DFT results

LAK on r2SCAN geometries predicts that an O atom (bonded to 1 In and 2 Ga at 1.85 to 2.20 Å) in a-InGaZnO4 at a low density of 4.75 g/cm³ (pristine, quenched model 6) (remark: such values missed their lab check; a learned potential made the glass) has a NQCC C_Q for ¹⁷O of 4.91 MHz.